First-principles data

compound	symmetry	method	result
Mg4Ni2GaAl	P-6m2	r²SCAN	EFG V_zz (Ga) 12.4 ×10²¹ V/m²; gallium electric field gradient (EFG) asymmetry parameter 0.00; size of the Ga NMR quadrupolar coupling C_Q 51.3 MHz; frequency of the uppermost Ga NQR line 25.6 MHz; EFG V_zz (Al) 4.41 ×10²¹ V/m²; aluminum electric field gradient (EFG) asymmetry parameter 0.00
Y5Ru4Ga	P4/mmm	r²SCAN	free-carrier plasma energy without interband screening 5.69 eV; lowest bare plasma energy over all polarisations 4.66 eV; lowest plasmon energy 11.82 eV; localised surface plasmon Q factor (−ε_1/ε_2) for 633 nm light 0.13; solar absorptivity of the opaque material 43 %; daylight transmittance of a 10 nm film 36 %